revTPSS run on Bi3SbSTe5 (P1), neutral O interstitial, 30-atom cell finished: calculated max. energy gap near EF = 0.310 eV, calculated E_gap (HOMO-LUMO) = 0.310 eV
PBE run on Ga4PtRhLi2 (R-3m, No. 166), Pd substitutional on Rh (PdRh), biaxial ε∥ = +2% in (0001) ({111} in cubic indices), 14.3% Pd finished: density of states within about 0.4 eV of the Fermi energy = 0.325 states/eV per atom
PET-MAD-S 1.6 (machine-learned potential) run on C49 TiSi2 (Cmcm), (001) surface, 7.1 Å film finished: specific surface energy = 1.9 J/m²
PBE run on SnCs2I6 (Fm-3m, No. 225), (111) face, slab thickness = 20.9 Å finished: mean nearest-neighbour distance = 3.189 Å, height difference between the highest and lowest nuclei in the film = 17.28 Å, min. internuclear distance = 2.899 Å
LDA run on Sc4InN5 (I4/m), (001) surface, 9.1 Å film finished: ionization potential (IP) = 4.3 eV
LDA run on SnGe2Sb2Te6 (Cm, No. 8) finished: density of states within about 0.4 eV of the Fermi energy = 0.200 states/eV per atom
r2SCAN run on TiW2HfSi4 (Pm, No. 6), Ge substitutional on Si (GeSi) (site 1 of 8), substitution level 1/16 finished: density of states within about 0.4 eV of the Fermi energy = 0.520 states/eV per atom
mBJ run on Al4GeO8 (C2/m, No. 12), neutral Al self-interstitial (Al_{i}), 26 atoms per supercell finished: total magnetization of the cell = 1 Bohr magnetons, maximum local spin moment = 0.142 Bohr magnetons
PBE+D3(BJ) run on PtSnS2Se2 (P3m1, No. 156), neutral Se-on-Sn antisite (SeSn), 24 atoms per supercell finished: average outward displacement of the defect's nearest neighbors = -0.020 Å, greatest distance moved by any host atom = 0.022 Å
PBE run on LiBC5 (Amm2, No. 38), neutral missing C atom (VC) (site 1 of 3), 28 atoms per supercell finished: average outward displacement of the defect's nearest neighbors = 0.083 Å, greatest distance moved by any host atom = 0.169 Å
LDA run on ordered Ga0.5Al0.5Sb (R3m, No. 160), (11-20) face, slab thickness = 4.3 Å finished: EA = 4.0 eV
PBEsol run on WSiC2 (R3m, No. 160) finished: lattice parameter along the a axis = 3.087 Å, unit-cell parameter c = 16.74 Å, crystal density = 8.508 g cm⁻³, mean nearest-neighbour distance = 1.926 Å, min. internuclear distance = 1.866 Å